Q: What does scalar-relativistic r2SCAN give for an isolated pair of neutral Fe and Pb atoms (lowest electronic state found, spin-unrestricted)?
A: The number of excess majority-spin electrons at a distance of 0.8 Å is 2, the number of excess majority-spin electrons at a distance of 0.9 Å is 2, the number of excess majority-spin electrons at a distance of 1 Å is 2 and the number of excess majority-spin electrons at a distance of 1.1 Å is 4.

Task: estimate the scalar-relativistic r2SCAN result for an isolated pair of neutral I and Hg atoms (lowest electronic state found, spin-unrestricted).
Answer: number of excess majority-spin electrons at a distance of 1.6 Å 1, number of excess majority-spin electrons at a distance of 1.8 Å 1, number of excess majority-spin electrons at a distance of 2 Å 1, number of excess majority-spin electrons at a distance of 2.2 Å 1, number of excess majority-spin electrons at a distance of 2.4 Å 1 and number of excess majority-spin electrons at a distance of 2.6 Å 1

Q: What does scalar-relativistic ωB97M-V give for an isolated Ne⁰–P⁰ atom pair (unrestricted formalism, lowest electronic state obtained) (remark: unlike r2SCAN's)?
A: The number of excess majority-spin electrons at a distance of 1.8 Å is 1.

Task: estimate the scalar-relativistic r2SCAN result for an isolated pair of neutral F and Sn atoms (lowest electronic state found, spin-unrestricted).
Answer: number of excess majority-spin electrons at a distance of 1.1 Å 1, number of excess majority-spin electrons at a distance of 1.2 Å 1, number of excess majority-spin electrons at a distance of 1.3 Å 1, number of excess majority-spin electrons at a distance of 1.4 Å 1, number of excess majority-spin electrons at a distance of 1.5 Å 1 and number of excess majority-spin electrons at a distance of 1.6 Å 1

Q: What does scalar-relativistic PBE0 give for an isolated Br⁰–Rh⁰ atom pair (unrestricted formalism, lowest electronic state obtained) (remark: the basis may hold a barely bound electron too tightly; unlike r2SCAN's)?
A: The number of excess majority-spin electrons at a distance of 0.35 Å is 2 and the number of excess majority-spin electrons at a distance of 0.4 Å is 0.00.

Task: estimate the scalar-relativistic r2SCAN result for an isolated pair of neutral Sr atoms (lowest electronic state found, spin-unrestricted).
Answer: number of excess majority-spin electrons at a distance of 0.8 Å 0.00, number of excess majority-spin electrons at a distance of 0.9 Å 2, number of excess majority-spin electrons at a distance of 1 Å 0.00, number of excess majority-spin electrons at a distance of 1.1 Å 2, number of excess majority-spin electrons at a distance of 1.5 Å 2 and number of excess majority-spin electrons at a distance of 1.6 Å 2

Task: estimate the scalar-relativistic ωB97M-V result for an isolated Si⁰–Ge⁰ atom pair (unrestricted formalism, lowest electronic state obtained) (remark: unlike r2SCAN's).
Answer: number of excess majority-spin electrons at a distance of 0.4 Å 0.00

Task: estimate the scalar-relativistic MP2 result for a system of two uncharged S atoms in free space (unrestricted formalism, lowest electronic state obtained) (remark: unlike r2SCAN's).
Answer: number of excess majority-spin electrons at a distance of 0.4 Å 2, number of excess majority-spin electrons at a distance of 0.45 Å 2, number of excess majority-spin electrons at a distance of 0.5 Å 2, number of excess majority-spin electrons at a distance of 0.6 Å 2 and number of excess majority-spin electrons at a distance of 0.7 Å 2

Q: What does scalar-relativistic CCSD(T) give for an isolated pair of neutral N and Co atoms (lowest electronic state found, spin-unrestricted) (remark: unlike r2SCAN's)?
A: The number of excess majority-spin electrons at a distance of 0.5 Å is 0.00, the number of excess majority-spin electrons at a distance of 0.7 Å is 0.00, the number of excess majority-spin electrons at a distance of 0.8 Å is 0.00, the number of excess majority-spin electrons at a distance of 0.9 Å is 0.00, the number of excess majority-spin electrons at a distance of 1 Å is 0.00 and the number of excess majority-spin electrons at a distance of 1.1 Å is 0.00.

Task: estimate the scalar-relativistic Hartree-Fock result for an isolated Nb⁰–Tc⁰ atom pair (unrestricted formalism, lowest electronic state obtained) (remark: unlike r2SCAN's).
Answer: number of excess majority-spin electrons at a distance of 0.35 Å 2, number of excess majority-spin electrons at a distance of 0.45 Å 4, number of excess majority-spin electrons at a distance of 0.6 Å 0.00 and number of excess majority-spin electrons at a distance of 0.7 Å 0.00

Task: estimate the scalar-relativistic CCSD(T) result for an isolated In⁰–Ta⁰ atom pair (unrestricted formalism, lowest electronic state obtained) (remark: unlike r2SCAN's).
Answer: number of excess majority-spin electrons at a distance of 1.6 Å 2, number of excess majority-spin electrons at a distance of 1.8 Å 0.00, number of excess majority-spin electrons at a distance of 2 Å 0.00, number of excess majority-spin electrons at a distance of 2.2 Å 0.00 and number of excess majority-spin electrons at a distance of 2.4 Å 4

Q: What does scalar-relativistic ωB97M-V give for an isolated pair of neutral Se and Ba atoms (lowest electronic state found, spin-unrestricted) (remark: unlike r2SCAN's)?
A: The number of excess majority-spin electrons at a distance of 1.4 Å is 0.00.

Q: What does scalar-relativistic r2SCAN give for an isolated Sc⁰–Cs⁰ atom pair (unrestricted formalism, lowest electronic state obtained)?
A: The number of excess majority-spin electrons at a distance of 0.25 Å is 2, the number of excess majority-spin electrons at a distance of 0.3 Å is 2, the number of excess majority-spin electrons at a distance of 0.4 Å is 2, the number of excess majority-spin electrons at a distance of 0.45 Å is 2, the number of excess majority-spin electrons at a distance of 0.5 Å is 2 and the number of excess majority-spin electrons at a distance of 0.6 Å is 2.

Task: estimate the scalar-relativistic LDA result for an isolated Zn⁰–Bi⁰ atom pair (unrestricted formalism, lowest electronic state obtained) (remark: unlike r2SCAN's).
Answer: number of excess majority-spin electrons at a distance of 2.4 Å 1

Task: estimate the scalar-relativistic MP2 result for an isolated Fe⁰–Sn⁰ atom pair (unrestricted formalism, lowest electronic state obtained) (remark: less sure, as one determinant describes the pair poorly; unlike r2SCAN's).
Answer: number of excess majority-spin electrons at a distance of 1.2 Å 2, number of excess majority-spin electrons at a distance of 1.5 Å 4 and number of excess majority-spin electrons at a distance of 1.8 Å 6

Task: estimate the scalar-relativistic Hartree-Fock result for an isolated Be⁰–Tc⁰ atom pair (unrestricted formalism, lowest electronic state obtained) (remark: unlike r2SCAN's).
Answer: number of excess majority-spin electrons at a distance of 1 Å 3 and number of excess majority-spin electrons at a distance of 2 Å 5